Computed values

When an In atom (bonded to 5 O and 1 H; to 5 O without the defect; 2.08 Å from the defect) at interstitial H (charge -1; as H on metal; nearest metals Zn at 1.8 Å, Ga at 1.8 Å, In at 2.1 Å, In at 2.7 Å and Zn at 3.1 Å) in a-InGaZnO$_{4}$ is calculated with DFT-r2SCAN (remark: such values missed their lab check, which had only other elements; a learned potential made the glass; usually not the lowest form at this charge), the quadrupole coupling C_Q of ¹¹⁵In is 271 MHz and the field-gradient asymmetry η is 0.42.